Calculated properties

formula; space group; method; spin-orbit-corrected formation energy per atom [eV atom⁻¹]; electronic density of states N(EF) with SO coupling [per eV per atom]
Am4CmN5; I4/m; r2SCAN; -1.446; 1.11
CaCm(PO4)2; P-1; r2SCAN; -2.880; 0.41
PaCm4O10; I4/mmm; r2SCAN; -3.403; 0.39
CsAgCmSe3; Cmcm; r²SCAN+rVV10; -1.289; 0.55
Ce3Cm5N8; R-3m; r2SCAN; -1.624; 0.44
Ba2GdCmO6; Fm-3m; r2SCAN; -3.066; 0.19